Simulation summary

Q: What does PBEsol give for a 2D sheet of InSbSeTe2 (on the lattice of BiSbSeTe2) (remark: doubtful)?
A: The E_vac − E_CBM is 4.90 eV.

Q: What does r2SCAN give for a 2D sheet of ClNZr (+1.5% uniaxial strain in its plane, at right angles to a shortest lattice vector, other dimensions held)?
A: The E_vac − E_CBM is 4.77 eV.

Task: estimate the PBEsol+D3(BJ) result for a 2D sheet of BiSbTe3 (+1.6% biaxial strain in its plane).
Answer: E_vac − E_CBM 4.44 eV

Task: estimate the PBEsol+D3(BJ) result for a 2D sheet of IPZn2 (remark: doubtful).
Answer: E_vac − E_CBM 2.20 eV